Calculated properties

DFT-PBEsol gives GeO4Si (#109) (under biaxial strain of +1% in the (001) plane, other dimensions fixed) a mean in-plane stress, positive in tension of 4.921 GPa.
DFT-PBE gives C11b HfPd2 ((001) plane strained biaxially by +1.6%) a volume of 17 Å³/atom.
DFT-PBE gives B2 InSb a density of states within about 0.2 eV of the Fermi level of 0.592 states/eV per atom, a mean Fermi velocity of 11.43 10⁵ m/s, a Drude plasma energy (mean over directions) of 9.262 eV and a resistivity times mean free path, ρλ (mean over directions) of 7.197 10⁻¹⁶ Ω m².
DFT-PBE predicts that a two-dimensional structure of HfS2Se2Sn (strained +1.6% along both in-plane axes) has an electron affinity of 6.2 eV.
GLLB-SC predicts that Ge3Si2Sn (#44) has a hole mass (harmonic mean over directions) of 0.113 m_e.
PW91 gives Cd2SeTe (#160) ((0001) plane strained biaxially by -1.2%) (remark: doubtful: the gap is so narrow that the bands may be crossed or inverted) a calculated smallest direct gap of 0.093 eV.
DFT-PBEsol predicts that BaEuHf2O6 (P4/mmm) has a density of 8.815 g/cm³, a mean distance to the nearest neighbour of 2.228 Å, a lattice constant a of 5.828 Å, a lattice constant c of 4.117 Å and a mean distance from the Hf site to its 6 nearest neighbours of 2.060 Å.
DFT-PBE predicts that Ag3Mg (#194) (keeping the MgCd3 lattice) has a mean distance to the nearest neighbour of 3.125 Å and a mean distance from the Ag site to its 12 nearest neighbours of 3.141 Å.